Simulation summary

When a Zn atom (bonded to 4 O; 3.59 Å from the defect) at an O vacancy (charge +2; the missing O was bonded to 2 In, 1 Ga and 1 Zn; nearest metals Ga at 2.1 Å, In at 2.2 Å, In at 2.7 Å, Zn at 2.9 Å and Ga at 3.1 Å) in a-InGaZnO$_4$ (low density, 4.75 g/cc) is calculated with r2SCAN (remark: such values missed their lab check; a learned potential made the glass; includes a lasting rearrangement of the glass), the ⁶⁷Zn quadrupole coupling C_Q (eQV_zz/h) is -17.5 MHz and the asymmetry parameter of the nuclear quadrupole interaction is 0.87.